DFT results

Formula; Symmetry; System; Functional; Surface energy [J/m2]
Nb5Ge3; I4/mcm, #140; (310) surface plane; r2SCAN; 2.19
Fe2Rh; Cmcm, #63; (010) surface plane; r2SCAN; 2.13
Ca4Ga2N; I41/amd, #141; (100) surface plane; r2SCAN; 0.79
Pt7Ge; Fm-3m, #225; (111) surface plane; PBEsol; 1.64
Mg8Al; I4/mmm, #139; (411) surface plane; r²SCAN+rVV10; 0.82
CoIn2; Fddd; (001) surface; r²SCAN+rVV10; 0.99
Ni7BeSi16; Fm-3m, #225; (111) surface plane, nonmagnetic calculation; r2SCAN; 1.12
HfPtZn; Cmcm; (001) surface; r2SCAN; 1.73
PtSiSb; Pbca; (001) surface; r2SCAN; 0.99
Sn5Te6; R-3m, #166; (0001) surface plane; r²SCAN+rVV10; 0.17
Hg8Cd3VTe12; P1, #1; (101) surface plane; r²SCAN+rVV10; 0.33
CdZn3Se4; P-43m, #215; (210) surface plane; r²SCAN+rVV10; 0.64
CaSnTeO6; P312, #149; (11-22) surface plane; r2SCAN; 1.15
Tb2MgGa2; P4/mbm, #127; (211) surface plane; r2SCAN; 1.22
Sc2Pt3Si5; Cmc21; (100) surface; r2SCAN; 1.27
LuBi2O4I; P4/mmm; (001) surface; r2SCAN; 0.25